First-principles data

interstitial F at the Σ5 (310)[001] symmetric tilt grain boundary in L12 Al3Sc (one solute atom per 1.06 nm²) was studied in r2SCAN meta-GGA (remark: not checked against measurements), where its effect of solute on work of separation, per solute atom, Rice-Wang (positive = cohesion-enhancing, negative = embrittling), ground-state solute site on either fracture surface equals -1.42 eV, its change in work of separation per unit area (solute at its most stable site on either fracture surface) equals -0.22 J/m2 and its E(solute at its most stable site on either fracture surface) − E(solute on an interstitial site in bulk Al3Sc) equals -2.89 eV.
Mo replacing Si at the Σ11 (113)[1-10] STGB in fluorite-structure CoSi2 (one solute atom per 0.94 nm²) was studied in RPBE (remark: not checked against measurements; the fracture surfaces are metastable), where its Rice-Wang change in cleavage work per impurity atom (negative when embrittling), impurity left in place on cleavage equals 0.58 eV.
Al at the Mo(110)/Si-terminated 3C-SiC(111) coincidence interface (one solute atom per 0.84 nm², matched at 6:5 surface cells, rotated by 19.5°, SiC strained by 2.3% and 0.2%) was studied in RPBE (remark: the same calculation in r2SCAN missed its lab check; an idealized interface, with no sites tried inside the SiC), where its change in ideal work of separation per segregant atom, Rice-Wang thermodynamic model, segregant on the Mo fracture surface (negative if embrittling) equals -1.00 eV.
Ta at the coincidence interface of Mo(110) with Ta-terminated WC-type TaN(0001) (one solute atom per 1.05 nm², matched at 15:14 surface cells, rotated by 0.4°, TaN strained by 1.4% and -0.7%) was studied in DFT (PBEsol) (remark: the same calculation in r2SCAN missed its lab check; an idealized interface, with no sites tried inside the TaN), where its change in ideal work of separation per segregant atom, Rice-Wang thermodynamic model, segregant on the Mo fracture surface (negative if embrittling) equals -0.09 eV.
Within r2SCAN meta-GGA, hydrogen at the Σ9 (114)[1-10] symmetric tilt grain boundary in bcc molybdenum (one solute atom per 0.84 nm²) (remark: only its sign was checked against measurements) is found to have an effect of solute on work of separation, per solute atom, Rice-Wang (positive = cohesion-enhancing, negative = embrittling), ground-state solute site on either fracture surface of -0.58 eV and a change in work of separation per unit area (solute at its most stable site on either fracture surface) of -0.11 J/m2.
N at the Rh(111)/bcc Ta(110) coincidence interface (one solute atom per 0.75 nm², matched at 6:5 surface cells, rotated by 19.5°, Ta strained by -0.4% and -2.4%) was studied in r2SCAN meta-GGA (remark: this method missed its lab check; an idealized interface, with no sites tried inside the Ta; the host has moments that may be an artifact; the conductor would break within itself first), where its change in ideal work of separation per segregant atom, Rice-Wang thermodynamic model, segregant on the Rh fracture surface (negative if embrittling) equals 1.34 eV and its ΔW_sep (solute on the Rh fracture surface) equals 0.29 J/m2.
Within r2SCAN meta-GGA, O_i at the CoSi2(111)/Ti(0001) CSL interface (Si-terminated CoSi2) (one solute atom per 0.86 nm², matched at 7:12 surface cells, rotated by 10.9°, Ti strained by -2.2% and -2.2%) (remark: this method missed its lab check; an idealized interface, with no sites tried inside the Ti; the partner has distorted; the fracture surfaces are metastable; the host has moments that may be an artifact; the interface was relaxed in a higher electronic state; the conductor would break within itself first) is found to have a Rice-Wang strengthening energy per solute atom (positive = strengthening, negative = embrittling), solute remaining on the CoSi2 surface of 3.36 eV and a ΔW_sep (solute on the CoSi2 fracture surface) of 0.63 J/m2.
interstitial O at the coincidence interface of Si-terminated CoSi2(111) with β-Si3N4(0001) (one solute atom per 0.49 nm², matched at 4:1 surface cells, rotated by 0°, Si3N4 strained by -1.2% and -1.2%) was studied in r2SCAN meta-GGA (remark: this method missed its lab check; an idealized interface, with no sites tried inside the Si3N4; the fracture surfaces are metastable; includes a transfer of charge that parted faces wouldn't have), where its Rice-Wang strengthening energy per solute atom (positive = strengthening, negative = embrittling), solute remaining on the Si3N4 surface equals 2.37 eV and its ΔW_sep (solute on the Si3N4 fracture surface) equals 0.78 J/m2.
interstitial O at the coincidence interface of tetragonal MoSi2(110) with two sheets of graphene (one solute atom per 0.71 nm², matched at 4:13 surface cells, rotated by 13.9°, graphene strained by 2.1% and 1.8%) was studied in rev-vdW-DF2 (remark: the same calculation in r2SCAN missed its lab check; an idealized interface, with no sites tried inside the graphene), where its Rice-Wang cohesion enhancement per segregant atom on the graphene fracture face (negative values indicate embrittlement) equals 3.93 eV.
interstitial N at the coincidence interface of Pnma NiSi(010) with Ta-terminated WC-type TaN(0001) (one solute atom per 1.42 nm², matched at 5:19 surface cells, rotated by 7.4°, TaN strained by 3.5% and -3%) was studied in r2SCAN meta-GGA (remark: this method missed its lab check; an idealized interface, with no sites tried inside the TaN; the host has moments that may be an artifact; the conductor would break within itself first), where its Rice-Wang strengthening energy per solute atom (positive = strengthening, negative = embrittling), solute remaining on the TaN surface equals -1.95 eV and its ΔW_sep (solute on the TaN fracture surface) equals -0.22 J/m2.
W at the coincidence interface of Mo(110) with β-Si3N4(0001) (one solute atom per 1.05 nm², matched at 15:2 surface cells, rotated by 19.5°, Si3N4 strained by 3.6% and 1.5%) was studied in DFT (PBEsol) (remark: the same calculation in r2SCAN missed its lab check; an idealized interface, with no sites tried inside the Si3N4), where its change in ideal work of separation per segregant atom, Rice-Wang thermodynamic model, segregant on the Mo fracture surface (negative if embrittling) equals 0.03 eV.
interstitial H at the coincidence interface of tetragonal MoSi2(110) with TiN(001) (one solute atom per 1.06 nm², matched at 6:12 surface cells, rotated by 1.7°, TiN strained by 2.7% and -3.8%) was studied in DFT (PBEsol) (remark: the same calculation in r2SCAN missed its lab check; an idealized interface, with no sites tried inside the TiN), where its Rice-Wang strengthening energy per solute atom (positive = strengthening, negative = embrittling), solute remaining on the MoSi2 surface equals -0.41 eV.
Cl substituting for Co at the coincidence interface of Si-terminated CoSi2(111) with bcc Ta(110) (one solute atom per 1.22 nm², matched at 5:8 surface cells, rotated by 24.7°, Ta strained by 0.5% and -1.5%) was studied in DFT (PBEsol) (remark: the same calculation in r2SCAN missed its lab check; an idealized interface, with no sites tried inside the Ta; the conductor would break within itself first), where its change in ideal work of separation per segregant atom, Rice-Wang thermodynamic model, segregant on the Ta fracture surface (negative if embrittling) equals -3.96 eV.
Within r2SCAN meta-GGA, interfacial H in the Rh(111)/Si3N4(0001) coincidence interface (beta polymorph of Si3N4) (one solute atom per 1.56 nm², matched at 25:3 surface cells, rotated by 30°, Si3N4 strained by 2% and 2%) (remark: this method missed its lab check; an idealized interface, with no sites tried inside the Si3N4; the host has moments that may be an artifact; includes a transfer of charge that parted faces wouldn't have) is found to have a Rice-Wang strengthening energy per solute atom (positive = strengthening, negative = embrittling), solute remaining on the Si3N4 surface of -0.60 eV and a ΔW_sep (solute on the Si3N4 fracture surface) of -0.06 J/m2.
Cr segregated at the Σ7 (21-30)[0001] symmetric tilt grain boundary in hcp Ru (one solute atom per 0.61 nm²) was studied in DFT (PBEsol) (remark: only its sign in r2SCAN was checked against measurements; the host has moments that may be an artifact), where its Rice-Wang change in cleavage work per impurity atom (negative when embrittling), impurity left in place on cleavage equals -0.19 eV.
Within DFT (PBEsol), F segregated to the coincidence interface between Ir(111) and TiN(001) (one solute atom per 1.02 nm², matched at 16:11 surface cells, rotated by 4.3°, TiN strained by 3.6% and 0.3%) (remark: the same calculation in r2SCAN missed its lab check; an idealized interface, with no sites tried inside the TiN) is found to have a change in ideal work of separation per segregant atom, Rice-Wang thermodynamic model, segregant on the Ir fracture surface (negative if embrittling) of -1.87 eV.
Within r2SCAN meta-GGA, interstitial F at the coincidence interface of Al3Sc(111) with Ti-terminated TiN(111) (one solute atom per 0.87 nm², matched at 1:4 surface cells, rotated by 0°, TiN strained by -3.4% and -3.4%) (remark: this method missed its lab check; an idealized interface, with no sites tried inside the TiN; the conductor would break within itself first) is found to have a Rice-Wang strengthening energy per solute atom (positive = strengthening, negative = embrittling), solute remaining on the TiN surface of -2.65 eV and a ΔW_sep (solute on the TiN fracture surface) of -0.49 J/m2.
Within RPBE, H at the coincidence interface of Rh(111) with TiN(001) (one solute atom per 1.00 nm², matched at 16:11 surface cells, rotated by 4.3°, TiN strained by 2.4% and -0.8%) (remark: the same calculation in r2SCAN missed its lab check; an idealized interface, with no sites tried inside the TiN) is found to have a change in ideal work of separation per segregant atom, Rice-Wang thermodynamic model, segregant on the Rh fracture surface (negative if embrittling) of -0.53 eV.
Within DFT (PBEsol), Cl substituting for Si at the (112)[1-10] symmetric tilt grain boundary in C11b WSi2 (one solute atom per 0.82 nm²) (remark: not checked against measurements) is found to have an effect of solute on work of separation, per solute atom, Rice-Wang (positive = cohesion-enhancing, negative = embrittling), ground-state solute site on either fracture surface of -2.75 eV.
Within r2SCAN meta-GGA, P on the Si site at the (131) twin boundary in C54 TiSi2 (one solute atom per 0.73 nm², with a the shortest axis and c the longest) (remark: not checked against measurements) is found to have an effect of solute on work of separation, per solute atom, Rice-Wang (positive = cohesion-enhancing, negative = embrittling), ground-state solute site on either fracture surface of -0.37 eV, a change in work of separation per unit area (solute at its most stable site on either fracture surface) of -0.08 J/m2 and a ΔE_seg,surf vs substitutional site in bulk TiSi2, most stable site on either fracture surface, negative if bound of -0.47 eV.
Ag at the Σ9 (114)[1-10] symmetric tilt grain boundary in fcc Cu (one solute atom per 1.08 nm²) was studied in DFT (PBEsol) (remark: only its sign in r2SCAN was checked against measurements), where its Rice-Wang change in cleavage work per impurity atom (negative when embrittling), impurity left in place on cleavage equals -0.13 eV.
interstitial B at the metastable form of the coincidence interface of Al-terminated θ-CuAl2(001) with Ta-terminated WC-type TaN(0001) (one solute atom per 1.08 nm², matched at 3:15 surface cells, rotated by 15°, TaN strained by 0.1% and -3.7%) was studied in DFT (PBEsol) (remark: the same calculation in r2SCAN missed its lab check; an idealized interface, with no sites tried inside the TaN; the clean interface may be only metastable; the fracture surfaces are metastable; the conductor would break within itself first), where its Rice-Wang strengthening energy per solute atom (positive = strengthening, negative = embrittling), solute remaining on the TaN surface equals 0.66 eV.
Within r2SCAN meta-GGA, chlorine at the coincidence-lattice interface of copper (111) with the tantalum-terminated (0001) face of WC-type TaN (one solute atom per 0.66 nm², matched at 4:3 surface cells, rotated by 30°, TaN strained by -0.6% and -0.6%) (remark: this method missed its lab check; an idealized interface, with no sites tried inside the TaN; the host has moments that may be an artifact; the conductor would break within itself first) is found to have a Rice-Wang strengthening energy per solute atom (positive = strengthening, negative = embrittling), solute remaining on the TaN surface of -4.93 eV and a ΔW_sep (solute on the TaN fracture surface) of -1.19 J/m2.
O in an interstitial site of the (112) symmetric tilt grain boundary about [1-10] in θ-CuAl2 (one solute atom per 0.83 nm²) was studied in RPBE (remark: not checked against measurements; the fracture surfaces are metastable), where its Rice-Wang change in cleavage work per impurity atom (negative when embrittling), impurity left in place on cleavage equals -0.01 eV.
Zn→Al substitution (Zn in place of Al) at the Σ3 (112)[1-10] symmetric tilt GB in CsCl-structure RuAl (one solute atom per 0.87 nm²) was studied in r2SCAN meta-GGA (remark: not checked against measurements; the host has moments that may be an artifact), where its effect of solute on work of separation, per solute atom, Rice-Wang (positive = cohesion-enhancing, negative = embrittling), ground-state solute site on either fracture surface equals -0.48 eV, its change in work of separation per unit area (solute at its most stable site on either fracture surface) equals -0.09 J/m2 and its ΔE_seg,surf vs substitutional site in bulk RuAl, most stable site on either fracture surface, negative if bound equals -0.76 eV.
Cl at the Σ7 (321)[-111] symmetric tilt grain boundary in fcc Rh (one solute atom per 0.81 nm²) was studied in DFT (PBEsol) (remark: only its sign in r2SCAN was checked against measurements), where its Rice-Wang change in cleavage work per impurity atom (negative when embrittling), impurity left in place on cleavage equals -2.56 eV.
Within RPBE, S substituting for Al at the Σ3 (112)[1-10] symmetric tilt grain boundary in CsCl-type IrAl (one solute atom per 0.88 nm²) (remark: not checked against measurements) is found to have an effect of solute on work of separation, per solute atom, Rice-Wang (positive = cohesion-enhancing, negative = embrittling), ground-state solute site on either fracture surface of -2.23 eV.
antimony on Si sites in the B20 CoSi(001) / Ti-terminated TiN(111) coincidence interface (one solute atom per 1.15 nm², matched at 6:15 surface cells, rotated by 0°, TiN strained by 1.5% and -2.4%) was studied in r2SCAN meta-GGA (remark: this method missed its lab check; an idealized interface, with no sites tried inside the TiN; the host has moments that may be an artifact; the interface was relaxed in a higher electronic state; the conductor would break within itself first), where its Rice-Wang strengthening energy per solute atom (positive = strengthening, negative = embrittling), solute remaining on the TiN surface equals -1.26 eV and its ΔW_sep (solute on the TiN fracture surface) equals -0.18 J/m2.
Within DFT (PBEsol), Ir(111)/Ru(0001) (coherent interface, interfacial solute: Cl) (one solute atom per 0.77 nm², matched at 1:1 surface cells, rotated by 0°, Ru strained by 0.5% and 0.5%) (remark: the same calculation in r2SCAN missed its lab check; an idealized interface, with no sites tried inside the Ru; the conductor would break within itself first) is found to have a change in ideal work of separation per segregant atom, Rice-Wang thermodynamic model, segregant on the Ir fracture surface (negative if embrittling) of -5.33 eV.
F interstitial solute at the Sigma 5 (310) symmetric tilt grain boundary with tilt axis [001] in CsCl-type NiAl (one solute atom per 0.78 nm²) was studied in DFT (PBEsol) (remark: not checked against measurements), where its effect of solute on work of separation, per solute atom, Rice-Wang (positive = cohesion-enhancing, negative = embrittling), ground-state solute site on either fracture surface equals -2.54 eV.
Si substituting for Cu at the coincidence interface of Al-terminated θ-CuAl2(001) with two sheets of graphene (one solute atom per 1.08 nm², matched at 3:20 surface cells, rotated by 15°, graphene strained by 3.5% and -0.4%) was studied in r²SCAN+rVV10 (remark: the same calculation in r2SCAN missed its lab check; an idealized interface, with no sites tried inside the graphene), where its Rice-Wang strengthening energy per solute atom (positive = strengthening, negative = embrittling), solute remaining on the CuAl2 surface equals 0.00 eV and its ΔW_sep (solute on the CuAl2 fracture surface) equals 0.00 J/m2.
interfacial Sn in the Cu(111)/Al2O3(0001) coincidence interface (alpha polymorph of Al2O3, O-terminated) (one solute atom per 0.72 nm², matched at 13:4 surface cells, rotated by 13.9°, Al2O3 strained by -4.2% and -4.2%) was studied in r2SCAN meta-GGA (remark: this method missed its lab check; an idealized interface, with no sites tried inside the Al2O3; the host has moments that may be an artifact; a lower, rearranged form isn't counted; the conductor would break within itself first; the fracture surfaces are metastable; the bare oxygen-rich face may have a lower form), where its change in ideal work of separation per segregant atom, Rice-Wang thermodynamic model, segregant on the Cu fracture surface (negative if embrittling) equals -0.25 eV and its ΔW_sep (solute on the Cu fracture surface) equals -0.06 J/m2.